DFT results

| Crystal | Space group | Case | Method | Remark | Result |
|---|---|---|---|---|---|
| Zr4Ti4Zn4GaSi3 | I222 | - | PET-MAD-S 1.6 (machine-learned potential) | - | polycrystalline transverse sound velocity 2.972 km/s; elastic Debye temperature θ_D 388.0 K |
| Co3RhAs4P4 | P1 | - | WC | doubtful | electron band mass 0.56 m_e |
| MoPt2-type WPt2 | - | substitutional Pb on the W site, 1 out of 9 | DFT-PBEsol | - | electronic density of states near the Fermi level (within about 0.4 eV) 0.517 states/eV per atom |
| MgAu5Al2 | Cmmm | - | LAK | doubtful: it includes the strain energy of another functional's geometry | formation energy -0.20 eV per atom |
| (100)-oriented Pt5Cu2Ga surface | Pbam | 13.4 Å thick | DFT-r2SCAN | - | calculated band-gap energy 0.00 eV |
| La2CrIr3P4 | P-4m2 | - | vdW-DF2 | not the ground state | electronic density of states near the Fermi level (within about 0.4 eV) 0.412 states/eV per atom; electron spin polarization in an energy window around E_F 3.85 %; maximum spin magnetic moment on a single atom 2.781 μ_B |
| K3H2F | Immm | (100) surface, 9.7 Å film | HISS | - | calculated E_g^dir 4.143 eV |
| BaSrAu4 | P6/mmm | neutral Au vacancy, 24-atom cell | rMS-RPBEl | - | electronic density of states near the Fermi level (within about 0.4 eV) 0.342 states/eV per atom |
| Zr2VCo3 | R-3m | neutral antisite vanadium on the Zr sublattice, 24-atom host supercell | DFT-PBEsol | - | electronic density of states near the Fermi level (within about 0.4 eV) 1.062 states/eV per atom; electron spin polarization in an energy window around E_F 2.76 %; net spin magnetisation per cell 1.85 μ_B; maximum spin magnetic moment on a single atom 1.207 μ_B |
| Na2LiRhH6 | Fm-3m | (110) surface, 5.1 Å film | DFT-r2SCAN | - | E_vac − E_VBM 5.36 eV |
| (010)-oriented WIrRh surface | P21/m | 4.3 Å thick | DFT-PBEsol | - | specific surface energy 2.73 J m-2 |
| Hf4NO | P21/c | (110) surface, 9.3 Å film | HISS | - | work function Φ 3.14 eV |
| ordered Ga0.875Al0.125As0.25Sb0.75 | Cm | neutral vacant Ga site (site 4 of 5), 32-atom host supercell | DFT-HSE06 | - | calculated maximum gap around the Fermi energy 0.427 eV; calculated E_LUMO − E_HOMO 0.000 eV |
| FeCo4NiPd2 | Cm | - | BEEF-vdW | - | calculated band-gap energy 0.00 eV |
| (100)-oriented AlB2As3 surface | I-4m2 | 7.1 Å thick | DFT-r2SCAN | - | nearest-neighbor distance averaged over all atoms 2.128 Å; z_max − z_min of the slab's atomic positions 5.841 Å; min. internuclear distance 2.008 Å |
| TiPtS2Te2 | P1 | - | r²SCAN+rVV10 | - | average volume per atom 22.8 A^3/atom |
| Sr2Cu | I4/mmm | - | DFT-PBEsol | without LO-TO splitting | ω_max(Γ) 123 cm^-1 |
| Ca4AuAgN2 | Pm | neutral vacant Ag site, 32-atom host supercell | DFT-PBEsol | doubtful: the moment doesn't fit the electron count, so bands are partly filled on this k-mesh | net spin magnetisation per cell 0.713 μ_B; maximum spin magnetic moment on a single atom 0.022 μ_B |
| (001)-oriented K2PuCl6 surface | C2/m | 12.0 Å thick | DFT-PBEsol | doubtful: the cells may differ in a second way, such as a distortion that only some of them made, so their differences needn't come from the stated change | specific surface energy 0.07 J m-2 |
| TiGeO4 | P21/c | - | DFT-r2SCAN | - | calculated E_g^dir 1.949 eV |
| PbSn2S2Se | P21 | neutral antisite Pb on the Se sublattice, 24-atom supercell, referenced to the pure elements | DFT-r2SCAN | doubtful: it includes the strain energy of another functional's geometry | ΔE_f 2.65 eV |
| CsSrCl3 | P4/mbm | I substituting for Cl (2-fold site), 1 in 18 | DFT-HSE06 | - | substitutional energy 1.05 eV |
| Ta2Ru | Cmcm | - | optB88-vdW | - | electronic density of states near the Fermi level (within about 0.4 eV) 0.788 states/eV per atom |
| (100)-oriented Co3Ga surface | I4/mmm | 7.2 Å thick | DFT-HSE06 | - | electronic density of states near the Fermi level (within about 0.2 eV) 0.201 states/eV per atom; electron spin polarization in an energy window around E_F 14.73 %; maximum spin magnetic moment on a single atom 2.069 μ_B |